Computed values

HSEsol predicts that LaNiO3 (Imma) has an electronic DOS in a window of about ±0.2 eV centered on the Fermi energy of 0.185 states/eV per atom.